## Co1 Se4 Th5 (I4/m)
DFT (r2SCAN) results
formation energy: -1.46 eV per atom

## La2 O9 Sn3 (P63/mmc)
hybrid DFT (HSE06) results
formation energy: -2.19 eV per atom

## MgCd7Ga8P8S8 (P1)
r2SCANh results
formation energy: -0.70 eV per atom

## Na2 O3 Si1 (Cmc21)
hybrid DFT (HSE06) results
formation energy: -2.43 eV per atom
measured: formation enthalpy -363 kcal/mol (298 K)

## Pb2 Se4 Zr1 (Pbam)
r2SCAN+rVV10 results
formation energy: -1.01 eV per atom

## C5 Ta5 Zr1 (C2/m)
DFT (r2SCAN) results
formation energy: -0.74 eV per atom

## C4 Hf8 N1 (R-3m)
DFT (r2SCAN) results
formation energy: -0.98 eV per atom

## Mn1 Pt2 Si1 (Pnma)
DFT (r2SCAN) results
formation energy: -0.67 eV per atom

## Ca16 O48 W1 Zr15 (P-1)
DFT-PBEsol results
formation energy: -3.31 eV per atom

## V4C3H (R-3m)
DFT (r2SCAN) results
formation energy: -0.57 eV per atom

## PdSb2 (Pa-3)
DFT (r2SCAN) results
formation energy: -0.34 eV per atom

## C24 N8 O1 Ti32 (Cm), no spin
DFT (r2SCAN) results
formation energy: -1.24 eV per atom

## In2 Li2 Se6 Si1 (Cc)
r2SCAN+rVV10 results
formation energy: -0.89 eV per atom

## Tl2ErCl5 (Pnma)
r2SCAN+rVV10 results
formation energy: -2.01 eV per atom

## P4O7S (P-1)
r2SCAN+rVV10 results
formation energy: -1.72 eV per atom

## BaIrGe3 (I4mm)
DFT (r2SCAN) results
formation energy: -0.56 eV per atom

## Al4 Fe1 La1 (Pmma)
DFT (r2SCAN) results
formation energy: -0.38 eV per atom

## Ba8 Bi15 O48 Ta1 (P312)
DFT (r2SCAN) results
formation energy: -1.60 eV per atom

## Ag(C4H6N2S)(NO3) (P21/c)
r2SCAN+rVV10 results
formation energy: -0.17 eV per atom

## Mn1 Ni3 Sc1 Zr1 (R3m)
DFT (r2SCAN) results
formation energy: -0.40 eV per atom

## lead-tin yellow type I (Pb2SnO4) (P42/mbc)
hybrid DFT (HSE06) results
formation energy: -1.35 eV per atom

## Ge3 Rh4 Sb1 (Pm)
DFT (r2SCAN) results
formation energy: -0.55 eV per atom

## ZnIn2SnO6 (R3)
r2SCAN+rVV10 results
formation energy: -1.84 eV per atom

## Al1 Ca2 Mg3 (P63/mmc)
r2SCAN+rVV10 results
formation energy: -0.18 eV per atom